Calculated properties

interstitial H in amorphous InGaZnO4 of low density (4.75 g/cm³), 168-atom sample no. 2 / HISS + transition-state theory with r2SCAN prefactors (remark: a learned potential made the glass; the activation energy is too high, to judge by measurements) / activation energy of the defect diffusion coefficient, charge +1, 100–400 °C 1.69 eV / log D_0 (base 10, D_0 in cm²/s) from the Arrhenius relation D = D_0 exp(-E_a/kT), q = +1, 100 to 400 °C -1.5